Computed values

At the r2SCAN level, Sc2Pd2Ga3Ge in Cm shows an average volume per atom of 16.8 Å3/atom.
According to r2SCAN, PbPtO2 in No. 74 has an average volume per atom of 15.4 Å3/atom.
According to r2SCAN+U, CuNi9O10 in No. 2 has an average volume per atom of 9.2 Å3/atom.
At the r2SCAN level, Ta2CoRhGe2 in No. 6 shows an average volume per atom of 16.3 Å3/atom.
At the r2SCAN level, Y2MgRh in No. 123 shows an average volume per atom of 24.0 Å3/atom.
At the r2SCAN+U+rVV10 level, RbCuCoBr5 in No. 15 shows an average volume per atom of 29.7 Å3/atom.
At the r2SCAN level, Y3Ru2Pt in P4/mmm shows an average volume per atom of 20.0 Å3/atom.
At the r2SCAN level, Y2CrC2 in No. 12 shows an average volume per atom of 16.3 Å3/atom.
According to r2SCAN, Ba2Pt4AgSb3 in No. 115 has an average volume per atom of 23.8 Å3/atom.
According to r2SCAN, Sc3MnC3 in No. 63 has an average volume per atom of 13.2 Å3/atom.
At the r2SCAN level, GaSnTaO6 in No. 163 shows an average volume per atom of 11.1 Å3/atom.
According to r2SCAN, Y2Al3 in No. 71 has an average volume per atom of 22.8 Å3/atom.